Within PET-OMat-S (machine-learned potential), Co6PdPt (Fm-3m, cubic) is found to have a bulk modulus of 156 GPa. Within PET-OMat-S+D3(BJ) (machine-learned potential), Cd2MgSSe2 (Cm, monoclinic) is found to have a bulk modulus of 52 GPa. Within PET-OMat-S (machine-learned potential), LiAgTlAlS4 (I-4) is found to have a bulk modulus of 44 GPa. CGe3Si (Cm, monoclinic) was studied in SevenNet-l3i5 (machine-learned potential), where its bulk modulus equals 93 GPa.